HSE run on TiMo2Al (F-43m), Ni substituting for Al, 1 in 16 finished: density of states N(E) averaged over approximately E_F ± 0.4 eV = 0.638 states/eV per atom
DFT-LDA run on Ru₇Co₅ (P3m1) (remark: not the ground state) finished: density of states N(E) averaged over approximately E_F ± 0.4 eV = 1.144 states/eV per atom, DOS spin polarization near E_F = -8.02 %, maximum local spin moment = 1.419 μB
r²SCAN run on Hf2ZrRu3Ge2Si (Amm2) finished: density of states N(E) averaged over approximately E_F ± 0.4 eV = 0.416 states/eV per atom
r²SCAN+SOC run on BaAg₂InSe₄ (I-42m), neutral missing In atom, supercell size: 32 atoms finished: density of states N(E) averaged over approximately E_F ± 0.4 eV = 0.389 states/eV per atom
GGA-PBEsol run on Mn₅Ir (P-62m), substitutional Ni impurity at the Mn site (next to 2 Ir and 10 Mn), 1 out of 30 finished: density of states N(E) averaged over approximately E_F ± 0.4 eV = 1.199 states/eV per atom
r²SCAN+SOC run on CaYPt₂ (P4/mmm), neutral Pt antisite on the Y site, supercell size: 32 atoms finished: density of states N(E) averaged over approximately E_F ± 0.4 eV = 0.389 states/eV per atom
GGA-PBEsol run on Y₄AsP₂ (P2₁/m), substitutional Ta impurity at the Y site (next to 4 P), 1 out of 16 finished: density of states N(E) averaged over approximately E_F ± 0.4 eV = 0.620 states/eV per atom
r²SCAN+D3(BJ) run on 4Hb-tantalum disulfide, substitutional Gd impurity at the Ta site (site 1 of 2), 1 out of 12 finished: density of states N(E) averaged over approximately E_F ± 0.4 eV = 0.423 states/eV per atom, DOS spin polarization near E_F = -15.36 %, total spin magnetic moment of the cell = 10.76 μB, maximum local spin moment = 6.992 μB
TM run on K₃Ta₂PbO₉ (P-3m1), neutral Pb antisite on the Ta site, supercell size: 30 atoms finished: density of states N(E) averaged over approximately E_F ± 0.4 eV = 0.595 states/eV per atom
r²SCAN+rVV10 run on V₂Pt₃Se₅Te₅ (P1), neutral Te self-interstitial, supercell size: 30 atoms finished: density of states N(E) averaged over approximately E_F ± 0.4 eV = 0.317 states/eV per atom, DOS spin polarization near E_F = 26.91 %, total spin magnetic moment of the cell = 4.789 μB, maximum local spin moment = 1.430 μB
N12 run on Sr₅Pd₂In (Fmmm) finished: density of states N(E) averaged over approximately E_F ± 0.4 eV = 0.609 states/eV per atom
GGA-PBEsol run on fluorite-type cobalt disilicide (Fm-3m), substitutional Ir impurity at the Si site, 1 out of 32 finished: density of states N(E) averaged over approximately E_F ± 0.4 eV = 0.365 states/eV per atom
HSE run on Ag₂ZnAsS₄ (I-4) finished: density of states N(E) averaged over approximately E_F ± 0.4 eV = 0.276 states/eV per atom
r²SCAN run on Cr4PtRh11 (I4/mmm) finished: density of states N(E) averaged over approximately E_F ± 0.4 eV = 1.008 states/eV per atom, DOS spin polarization near E_F = 25.29 %, maximum local spin moment = 2.835 μB
r²SCAN run on CaIrFeGe₂ (I-4m2), substitutional Sc impurity at the Ca site, 1 out of 5 finished: density of states N(E) averaged over approximately E_F ± 0.4 eV = 0.589 states/eV per atom, DOS spin polarization near E_F = -10.79 %, total spin magnetic moment of the cell = 14.42 μB, maximum local spin moment = 2.865 μB
r²SCAN run on Sc₂IrPt (Cmmm), neutral missing Ir atom, supercell size: 32 atoms finished: density of states N(E) averaged over approximately E_F ± 0.4 eV = 0.471 states/eV per atom